Calculated properties

* Cs3FCl2 (P-3m1): HSE mass density 3.594 g/cc, average nearest-neighbor distance 3.306 Å, lattice constant a 4.708 Å, unit-cell parameter c 11.76 Å, mean distance d_avg of the 6 nearest atoms from the Cl site 3.463 Å
* Eu2Cu2SiGe (P-6m2): HSE (remark: doubtful: it relaxed to a cell whose proportions differ from the given one's by over 8%) minimum optical phonon frequency ω_min at the Γ point (imaginary modes negative) 68.29 cm⁻¹
* MgCN2 (R-3m), biaxial ε∥ = +2%, (11-20) plane: optB86b-vdW average volume per atom 11 A^3/atom
* Ti2ZnSn (I4/mmm): HSE minimum optical phonon frequency ω_min at the Γ point (imaginary modes negative) 155.8 cm⁻¹
* CsK2TlCl4 (P2/m): AK13 average ε∞ 2.309, direction-averaged n(0) 1.519
* ZnRh2In (Fm-3m): vdW-DF-cx DOS near EF (about ±0.2 eV) 0.329 states/eV per atom
* CsPbCO3F (P-6m2), biaxial ε∥ = +0.5%, (0001) plane: r²SCAN minimum optical phonon frequency ω_min at the Γ point (imaginary modes negative) -89.38 cm⁻¹
* Sc2FeRuIn2 (Amm2), +2.4% uniaxial deformation along [100]: GGA-PBEsol minimum optical phonon frequency ω_min at the Γ point (imaginary modes negative) 107.2 cm⁻¹